We ran LAK on r²SCAN geometries on an O atom (bonded to 2 In and 1 Ga; 3.53 Å from the defect) at interstitial H (charge +1; as a hydroxyl; nearest metals Ga at 2.4 Å, In at 2.6 Å, Zn at 3.2 Å, Zn at 3.4 Å and Ga at 3.8 Å) in amorphous InGaZnO4 of low density (5.24 g/cm³) (remark: such values missed their lab check; a learned potential made the glass; the structure isn't a minimum in HSE06) and found that its oxygen-17 quadrupolar coupling C_Q is 4.18 MHz.

When the reaction O-SiMe2(NMe2)* → O-SiHMe2* + MeN=CH2 (β-hydride elimination; following O-H* + SiMe2(NMe2)2 → O-SiMe2(NMe2)* + HNMe2; the grafted Si is bonded to one O of the surface) on hydroxylated α-cristobalite SiO2(101) with 4.9 single silanols per nm² (lateral cell area of 1.63 nm²) is calculated with ωB97M-V//r²SCAN+rVV10 (remark: not checked against measurements), the reaction energy including product desorption is 2.34 eV, the reaction energy, final state = products on the surface before desorption is 2.08 eV and the desorption energy of the gas-phase product is 0.26 eV.